DFT results

At the DFT (r2SCAN) level, CoGe2 (No. 64) shows a ħω_p,a of 1.6 eV, a b-axis plasma energy of 4.3 eV and a plasma energy along the c axis of 4.3 eV.
According to r²SCAN+rVV10 and r²SCAN, Hg2BeTe3 (No. 36) has a Raman shift of the strongest line of 72 1/cm, a percent of the area under the Raman spectrum due to the strongest band of 22, a differential Raman cross section per unit volume of the strongest line of 5800 ×10⁻⁹ per cm per sr, a Raman efficiency (total) of 26000 ×10⁻⁹ per cm per sr and an average electronic contribution to the dielectric constant of 10.25.
According to r²SCAN+U, Ba2FeUO6 (Fm-3m) (at 600 K) has a frequency at 50% cumulative lattice thermal conductivity for 100 nm grains of 111 1/cm and a frequency at 90% cumulative lattice thermal conductivity for 100 nm grains of 336 1/cm.
At the hybrid DFT (HSE06) level, HfSnO4 (No. 65) shows an ε_∞ of 3.96, a refractive index n of 1.99, a birefringence of 0.120, a sub-gap reflectivity R of 0.110 and an α_el of 8.80 Å³ per formula unit.
At the DFT (r2SCAN) level, TbNiAl (No. 189) shows a critical temperature T_c (Coulomb pseudopotential μ* = 0.10, 4f moments excluded) of 1.7 K and a critical temperature T_c (Coulomb pseudopotential μ* = 0.16, 4f moments excluded) of 0.51 K.
At the DFT (r2SCAN) level, LiMgAlH6 (No. 150) shows a largest ω_LO among the polar modes of 1708 1/cm.
According to DFT (r2SCAN), Ruddlesden–Popper NaPrTiO4 has an ε_∞ of 4.19, a phonon contribution to the static permittivity of 18.3, a refractive index n of 2.05, a birefringence of 0.100, a sub-gap reflectivity R of 0.118 and an α_el of 11.2 Å³ per formula unit.
At the DFT (r2SCAN) level, 18H-SiC (No. 156) shows a maximum squared thickness-shear coupling factor of 0.0 %, a max. e31,f (clamped film) of 0.04 C/m² and a maximum piezoelectric energy-harvesting figure of merit (FOM) of 0.01 GPa.
At the DFT (r2SCAN) level, SrMo2O4(AsO4)2 (No. 14) shows a low-frequency dielectric constant of 12.5.
According to DFT (r2SCAN), Ti3O3N2 (Cmc21) (at 600 K) has a phononic part of the thermal conductivity of 4.4 W m-1 K-1, an isotope-pure lattice thermal conductivity (LTC) of 4.4 W m-1 K-1, a κ_L at 100 nm grain size of 3.5 W m-1 K-1, a lattice component of thermal diffusivity of 1.3 mm²/s, a volumetric heat capacity at constant volume of 3.28 MJ/(m³ K) and a heat-capacity-weighted mean anharmonic linewidth relative to frequency (%) of 6.3.
According to r²SCAN+U+rVV10, Mo2O5 (Pmmn) has a one-dimensional rms displacement of Mo atoms at 298 K of 0.062 Å and a one-dimensional rms displacement of O atoms at 298 K of 0.091 Å.
According to r²SCAN+U+rVV10, Bi2CoO3(SO4) (Pbcm) has a net magnetic moment μ of 0.00 μ_B/atom.
At the HSE06 + spin-orbit coupling level, valence-band holes in Bi4Ta2O11 (No. 2) shows a S at carrier concentration 1e+18 cm⁻³ and T = 600 K of 755 μV K⁻¹, a S at carrier concentration 1e+19 cm⁻³ and T = 600 K of 556 μV K⁻¹, a S at carrier concentration 1e+20 cm⁻³ and T = 600 K of 358 μV K⁻¹ and a S at carrier concentration 1e+21 cm⁻³ and T = 600 K of 157 μV K⁻¹.
At the r²SCAN+rVV10 level, Ba6TeSe3S2 (No. 12) shows a maximum phonon wavenumber of 216 1/cm, a highest zone-center longitudinal optical phonon frequency of 216 1/cm, an average phonon wavenumber of 105 1/cm, a T_D derived from the average phonon frequency of 202 K, a maximum phonon gap of 0 1/cm and a zero-point vibrational energy (ZPVE) of 19.5 meV atom⁻¹.
According to DFT (r2SCAN), Mn2TiS4 (No. 12) has a root-mean-square displacement of manganese atoms along a at 298 K of 0.104 Å, a root-mean-square displacement of manganese atoms along b at 298 K of 0.112 Å, a root-mean-square displacement of manganese along the c axis at 298 K of 0.098 Å, a root-mean-square displacement of titanium atoms along a at 298 K of 0.094 Å, a root-mean-square displacement of titanium atoms along b at 298 K of 0.097 Å and a root-mean-square displacement of titanium along the c axis at 298 K of 0.094 Å.
According to DFT (r2SCAN), La(HCO2)3 (R3m) has a low-frequency dielectric constant of 7.5.
According to r²SCAN+rVV10, ordered CdSe0.75S0.25 (No. 31) has a maximum phonon wavenumber of 285 1/cm, a highest zone-center longitudinal optical phonon frequency of 285 1/cm, an average phonon wavenumber of 136 1/cm, a T_D derived from the average phonon frequency of 261 K, a maximum phonon gap of 64 1/cm and a zero-point vibrational energy (ZPVE) of 25.3 meV atom⁻¹.
According to HSE06 + spin-orbit coupling, LaAsP4 (No. 11) has an electrical conductivity per relaxation time σ/τ of the undoped material in its most conductive direction at 300 K of 1.2e-05 ×10¹⁸ per Ω m s, an electrical conductivity per relaxation time σ/τ of the undoped material in its most conductive direction at 600 K of 0.017 ×10¹⁸ per Ω m s, an electrical conductivity per relaxation time σ/τ of the undoped material in its most conductive direction at 900 K of 0.25 ×10¹⁸ per Ω m s, a σ_2/τ (undoped, 300 K) of 7.1e-06 ×10¹⁸ per Ω m s, a σ_2/τ (undoped, 600 K) of 0.011 ×10¹⁸ per Ω m s and a σ_2/τ (undoped, 900 K) of 0.15 ×10¹⁸ per Ω m s.
At the r²SCAN+U level, FeBrO2 (No. 13) (remark: has imaginary modes; may be too low, without LO-TO splitting) shows a maximum phonon wavenumber of 576 1/cm.
At the DFT (r2SCAN) level, BaNbO2N (P4mm) shows a maximum squared thickness-shear coupling factor of 20.7 %, a max. e31,f (clamped film) of 2.65 C/m² and a maximum piezoelectric energy-harvesting figure of merit (FOM) of 28.3 GPa.
According to hybrid DFT (HSE06), holes in HoPtSb (F-43m) has a S at carrier concentration 1e+18 cm⁻³ and T = 900 K of 401 μV K⁻¹, a S at carrier concentration 1e+19 cm⁻³ and T = 900 K of 386 μV K⁻¹, a S at carrier concentration 1e+20 cm⁻³ and T = 900 K of 201 μV K⁻¹ and a S at carrier concentration 1e+21 cm⁻³ and T = 900 K of 69 μV K⁻¹.
According to DFT (r2SCAN), chalcopyrite Ga0.5Al0.5N (at 300 kelvin) has a frequency below which phonons contribute 50% of κ_L of 99 1/cm and a frequency below which phonons contribute 90% of κ_L of 184 1/cm.
At the r²SCAN+U level, BaYCuCoO5 (No. 99) (at 300 kelvin) shows a frequency below which phonons contribute 50% of κ_L of 68 1/cm and a frequency below which phonons contribute 90% of κ_L of 300 1/cm.
According to r²SCAN+rVV10, BaAl2S4 (No. 66) (at 600 kelvin) has a frequency at 50% cumulative lattice thermal conductivity for 100 nm grains of 102 1/cm and a frequency at 90% cumulative lattice thermal conductivity for 100 nm grains of 272 1/cm.